Crystal & Space group & Case & Theory & Remark & Surface energy σ [J m-2] \\
\hline
tetragonal V$_{8}$Au intermetallic & I4/mmm & (110) slab, 12.5 Å thick layer & HISS & doubtful: it includes the strain energy of another functional's geometry & 3.23 \\